Task: estimate the HLE17 result for InGaPAs [P3m1].
Answer: calculated minimum vertical band gap 0.521 eV

Q: What does HSE06+D3(BJ) give for trigonal Ge2SnS3Se3 [P3m1, No. 156]?
A: The calculated minimum vertical band gap is 1.102 eV.

Task: estimate the HSE06+D3 result for monoclinic ScInS3 [P2_1/m, No. 11].
Answer: calculated minimum vertical band gap 2.947 eV

Task: estimate the B1WC result for GeSiO4 [Cmmm] (at 9 GPa).
Answer: calculated minimum vertical band gap 5.358 eV

Task: estimate the DD-r2SCANH result for tetragonal InAl2P3 [I-4m2, No. 119].
Answer: calculated minimum vertical band gap 2.690 eV

Q: What does CAM-B3LYP+SOC give for rhombohedral PtN2O2 [R-3m, No. 166] (under 3 GPa)?
A: The calculated minimum vertical band gap is 7.418 eV.

Q: What does HSE06 give for monoclinic CaC2N2Se2 [C2/c, No. 15] (+3.6% [010] uniaxial strain)?
A: The calculated minimum vertical band gap is 4.157 eV.

Task: estimate the GW (G0W0@r2SCAN) result for monoclinic Li2Ba2ZrS5 [C2/m, No. 12] (biaxially strained by -1% in the (001) plane).
Answer: calculated minimum vertical band gap 2.705 eV

Q: What does HSE06+D3(BJ) give for orthorhombic TiO3 [Cmcm, No. 63]?
A: The calculated minimum vertical band gap is 3.933 eV.

Task: estimate the HSE06 result for trigonal SiGe [P3m1, No. 156] (biaxially strained by +3% in the (0001) plane).
Answer: calculated minimum vertical band gap 0.680 eV, strain energy E_s 23.92 meV atom⁻¹ and average in-plane stress (tensile positive) 5.655 GPa

Q: What does HSE06 give for orthorhombic Cu2GaAlO4 [Pmma, No. 51]?
A: The calculated minimum vertical band gap is 3.049 eV.

Task: estimate the B1WC result for CsAlSbH [R3m].
Answer: calculated minimum vertical band gap 2.512 eV

Task: estimate the GW (G0W0@r2SCAN) result for BeHg3S4 [I-42m] (+1% biaxial strain in the (001) plane).
Answer: calculated minimum vertical band gap 1.310 eV

Task: estimate the HSE06 result for rhombohedral CsTlBr2 [R-3m, No. 166].
Answer: calculated minimum vertical band gap 4.327 eV

Task: estimate the HSE06 result for monoclinic MgSbO2F [P2_1/m, No. 11] (-1% [001] uniaxial strain).
Answer: calculated minimum vertical band gap 4.901 eV

Q: What does HSE06 give for orthorhombic Mg3ZnO4 [Cmmm, No. 65]?
A: The calculated minimum vertical band gap is 5.336 eV.